formula	case	functional	remark	result
cluster of 2 cobalt atoms on bare Si0.5Ge0.5(100) p(2×2) with buckled (asymmetric) dimers	lowest form found, including any reaction with the surface	r2SCAN+rVV10	an atom lies within the surface; it reacts with the surface, and a lower structure may well be missing	shortest Co-Co internuclear distance in the cluster 2.64 angstrom; closest contact with a surface Si atom 2.10 angstrom; net atomic charge summed over the cluster, Bader method -1.18 e; net spin magnetization of the cluster by Hirshfeld partitioning 0.0 Bohr magnetons; cluster/support interaction energy with the isolated cluster kept at its adsorbed geometry (positive for attraction) 7.45 eV
Co_2 adsorbed on pristine rutile TiO2(110)	lowest flat-lying form	r2SCAN+rVV10	an atom lies within the surface; the lowest form lies wholly beneath the top layer; depends on the slab's thickness	shortest Co-Co internuclear distance in the cluster 3.05 angstrom; closest contact with a surface O atom 1.98 angstrom; net atomic charge summed over the cluster, Bader method 1.95 e; net spin magnetization of the cluster by Hirshfeld partitioning 3.8 Bohr magnetons; cluster/support interaction energy with the isolated cluster kept at its adsorbed geometry (positive for attraction) 5.44 eV